When Br hopping between interstitial positions in NiSi (nickel monosilicide) [Pnma, #62] (host Si pushed off its site and replaced by Br in the relaxed initial state) is calculated with RPBE on rescaled r2SCAN geometries (remark: not checked against measurements; the small cell strains the interstitial, raising its energy; the small cell strains the saddle, raising its energy; reaching this path from the most stable site may cost more), the [010] migration barrier ΔE_mig without zero-point vibrational energy (ZPVE) is 1.89 eV and the E_m along [010] (incl. r2SCAN ZPE) is 1.89 eV.
We ran PBEsol on rescaled r2SCAN geometries on Br migration by the interstitial mechanism in TiSi [Pnma] (at rest Br takes a site of Si and pushes that atom out) (remark: not checked against measurements; the lowest interstitial has a host atom off its site, which may take a high barrier to reach; in the undisturbed crystal it would dissolve less, bind to vacancies more strongly and perhaps move faster; the small cell strains the interstitial, raising its energy; the small cell strains the saddle, raising its energy; reaching this path from the most stable site may cost more) and found that its [010] migration barrier ΔE_mig without zero-point vibrational energy (ZPVE) is 1.43 eV and its E_m along [010] (incl. r2SCAN ZPE) is 1.42 eV.